First-principles data

At the PBEsol+D3(BJ) level, Ga$_2$AlP$_3$ (space group Cm, monoclinic) (+1% biaxial strain in the (010) plane) shows a harmonic average of the effective mass of holes over crystal directions of 0.298 m0.

According to LDA, beta-O (remark: doubtful) has a harmonic average of the effective mass of holes over crystal directions of 3.067 m0.

At the GGA-PBEsol level, V2MoO8 (space group Cmm2) (-1.5% uniaxial strain along [100]) shows a harmonic average of the effective mass of holes over crystal directions of 1.995 m0, a strain energy per atom of 1.884 meV atom⁻¹ and a uniaxial tensile stress (negative in compression) of -3.042 GPa.

At the r²SCAN level, Na$_2$AlH$_5$ (space group P4/mmm, tetragonal) (+1.2% biaxial strain in the (110) plane) shows a harmonic average of the effective mass of holes over crystal directions of 0.934 m0, a median ħω of optical transitions of 7.588 eV, a strain energy per atom of 0.562 meV atom⁻¹ and an average in-plane stress (tensile positive) of 0.674 GPa.

According to GGA-PBEsol, AgAlSiTe$_4$ (space group I$\bar{4}$, tetragonal) (+0.8% uniaxial strain along [001]) has a harmonic average of the effective mass of holes over crystal directions of 0.245 m0, a strain energy per atom of 0.180 meV atom⁻¹ and a uniaxial tensile stress (negative in compression) of 0.252 GPa.

At the r²SCAN level, Ba$_2$SbTaO$_6$ (space group C2/m, monoclinic) (remark: doubtful) shows a harmonic average of the effective mass of holes over crystal directions of 0.331 m0.

According to r2SCAN+D3(BJ), C$_{10}$H$_{10}$O$_4$Te$_2$ (space group P$\bar{1}$, triclinic) (at 1 GPa) has a harmonic average of the effective mass of holes over crystal directions of 1.022 m0.

At the r2SCAN+rVV10 level, AlGaS$_2$Te (space group Pmm2, orthorhombic) (+3% shear strain between [100] and [001]) shows a harmonic average of the effective mass of holes over crystal directions of 1.974 m0.

According to LDA, KCdCO$_3$H (space group P$\bar{6}$m2, hexagonal) (remark: doubtful) has a harmonic average of the effective mass of holes over crystal directions of 1.339 m0.

According to GGA-PBEsol, O3-NaCoO$_2$ (+1% uniaxial strain along [1-100], other dimensions held) (remark: doubtful) has a harmonic average of the effective mass of holes over crystal directions of 4.426 m0.

At the r²SCAN level, NaAg$_2$AlF$_6$ (space group Fm$\bar{3}$m, cubic) (remark: doubtful) shows a harmonic average of the effective mass of holes over crystal directions of 3.505 m0.

According to rVV10, C$_6$H$_8$As$_2$ (space group P2$_1$/c, monoclinic) (at 2 GPa) has a harmonic average of the effective mass of holes over crystal directions of 0.386 m0.

At the r²SCAN level, 15R-SiC (space group R3m) (-1.6% uniaxial strain along [1-100]) shows a harmonic average of the effective mass of holes over crystal directions of 0.670 m0, a strain energy per atom of 4.235 meV atom⁻¹ and a uniaxial tensile stress (negative in compression) of -8.159 GPa. In experiments on unstrained SiC (alpha, wurtzite, P63mc), the hole mass is 1 m_e (300 K).

According to r2SCAN+D3(BJ)-ATM, C$_5$H$_{10}$N$_{10}$O$_2$ (space group P$\bar{1}$, triclinic) (at 1 GPa) (remark: doubtful) has a harmonic average of the effective mass of holes over crystal directions of 5.184 m0.

At the r²SCAN level, K$_3$AlF$_6$ (space group R$\bar{3}$, rhombohedral) (remark: doubtful) shows a harmonic average of the effective mass of holes over crystal directions of 7.928 m0.

At the AM05 level, SrPbHgO$_2$Cl$_2$ (space group Cm, monoclinic) shows a harmonic average of the effective mass of holes over crystal directions of 2.173 m0.